DFT results

tetragonal ScCoGe (I4/mmm) by r²SCAN -> density 6.07 g/cm³, energy above competing phases 50 meV/atom, cohesive energy 4.85 eV/atom, states at Fermi level 0.33 per eV per atom
Fe4GaSb (P3m1) by r²SCAN -> density 8.46 g/cm³, cohesive energy 3.87 eV/atom, states at Fermi level 0.797 per eV per atom
tetragonal AcTh2NbO8 (I-42m) by r²SCAN -> density 8.31 g/cm³, energy above competing phases 96 meV/atom, cohesive energy 7.43 eV/atom
tetragonal TiVO4 (P-421m) by r²SCAN+U -> density 4.45 g/cm³, energy above competing phases 20 meV/atom
Cs3Cu6Ti2ReTe4Se8 (P1) by r²SCAN -> density 4.78 g/cm³, energy above competing phases 69 meV/atom, cohesive energy 3.71 eV/atom
triclinic Cu7V12O33 (P-1) by r²SCAN+U -> density 4.42 g/cm³, energy above competing phases 26 meV/atom
Ni8Al15SiO32 (Cmm2) by r²SCAN -> density 4.53 g/cm³, energy above competing phases 65 meV/atom, cohesive energy 5.97 eV/atom, states at Fermi level 0.10 per eV per atom
orthorhombic La2RhTaO7 (Imma) by r²SCAN -> density 7.56 g/cm³, energy above competing phases 56 meV/atom, cohesive energy 6.69 eV/atom
tetragonal SnGeSi2 (I-42d) by r²SCAN+rVV10 -> density 4.30 g/cm³, energy above competing phases 96 meV/atom, cohesive energy 4.19 eV/atom
CaRuAl2 (Cmcm) by r²SCANh -> density 4.06 g/cm³, energy above competing phases 182 meV/atom
orthorhombic WAs (Pnma) by r²SCAN -> density 13.16 g/cm³, cohesive energy 5.39 eV/atom, states at Fermi level 0.378 per eV per atom
Sc3TlB5 (R-3m) by r²SCAN -> density 5.93 g/cm³, cohesive energy 5.76 eV/atom, states at Fermi level 0.383 per eV per atom
cubic Pu4Tc7Ge6 (Im-3m) by GGA-PBEsol -> density 12.41 g/cm³, states at Fermi level 0.79 per eV per atom
orthorhombic Tl2UO4 (Cmce) by r²SCAN -> density 8.88 g/cm³, energy above competing phases 5 meV/atom, cohesive energy 5.27 eV/atom
orthorhombic Zr2IrAu2Zn (Amm2) by LDA -> density 13.53 g/cm³, energy above competing phases 68 meV/atom, states at Fermi level 0.29 per eV per atom
orthorhombic Li2NiTeO6 (Pnn2) by r²SCAN+rVV10 -> density 5.16 g/cm³, energy above competing phases 14 meV/atom, cohesive energy 4.26 eV/atom
monoclinic CuP2O6 (C2/c) by r²SCAN+U+rVV10 -> density 3.46 g/cm³, energy above competing phases 37 meV/atom
monoclinic NaLi2CaAlSiN4 (Pc) by r²SCAN -> density 2.88 g/cm³, energy above competing phases 25 meV/atom, cohesive energy 4.45 eV/atom
orthorhombic Mn5Ge2Si (Cmcm) by r²SCAN -> density 6.90 g/cm³, energy above competing phases 4 meV/atom, cohesive energy 3.82 eV/atom, states at Fermi level 0.38 per eV per atom
Ag18TcOI4F16 (P2/m) by r²SCAN -> density 6.84 g/cm³, energy above competing phases 87 meV/atom, cohesive energy 3.01 eV/atom
monoclinic TiTaN2 (Cm) by r²SCAN -> density 9.91 g/cm³, energy above competing phases 101 meV/atom, cohesive energy 7.10 eV/atom, states at Fermi level 0.25 per eV per atom
orthorhombic Ti3NbC4 (Cmmm) by r²SCAN -> density 5.65 g/cm³, energy above competing phases 1 meV/atom, states at Fermi level 0.23 per eV per atom
hexagonal Y3ZrTiSn3 (P-6c2) by r²SCAN -> density 6.25 g/cm³, energy above competing phases 31 meV/atom, cohesive energy 4.78 eV/atom, states at Fermi level 0.35 per eV per atom
tetragonal ZrZnGa22As24 (I-4m2) by r²SCAN -> density 5.25 g/cm³, energy above competing phases 38 meV/atom, cohesive energy 3.33 eV/atom
tetragonal NaLa2Sb2TeSeI (P4/nmm) by r²SCAN+rVV10 -> density 6.11 g/cm³, energy above competing phases 40 meV/atom, cohesive energy 4.29 eV/atom, states at Fermi level 0.07 per eV per atom
GeSeS (P21/c) by r²SCAN+rVV10 -> density 3.95 g/cm³, energy above competing phases 7 meV/atom, cohesive energy 3.62 eV/atom; vs measured: GeSeS (α): density = 4 g/cm³
triclinic W2O5 (P-1) by r²SCAN -> density 9.14 g/cm³, cohesive energy 6.52 eV/atom, states at Fermi level 0.177 per eV per atom
tetragonal TaW2Ir (P4/nmm) by r²SCAN -> density 19.03 g/cm³, energy above competing phases 117 meV/atom, cohesive energy 7.96 eV/atom, states at Fermi level 0.46 per eV per atom
Cu2SeS (P-3m1) by r²SCAN -> density 5.15 g/cm³, energy above competing phases 111 meV/atom, cohesive energy 3.46 eV/atom, states at Fermi level 0.83 per eV per atom
LiBa2OsO6 (Fm-3m) by r²SCAN -> density 7.09 g/cm³, energy above competing phases -70 meV/atom, cohesive energy 5.31 eV/atom
tetragonal Ta2CoAu (P4/nmm) by r²SCAN -> density 15.94 g/cm³, energy above competing phases 81 meV/atom, cohesive energy 6.11 eV/atom, states at Fermi level 0.58 per eV per atom
V17S32 (P1) by r²SCAN -> density 3.53 g/cm³, energy above competing phases 24 meV/atom, cohesive energy 4.62 eV/atom